DFT results

r2SCAN+rVV10 gives Cs2ReOCl5 in I4mm a ΔE_f of -1.73 eV atom⁻¹. r2SCAN+rVV10 predicts that (NH4)2S2O5 in Pnma has a mean Bader atomic volume of nitrogen of 14.1 Å3, a mean Bader atomic volume of hydrogen of 2.7 Å3, a mean Bader atomic volume of sulfur of 10.2 Å3 and a mean Bader atomic volume of oxygen of 16.9 Å3.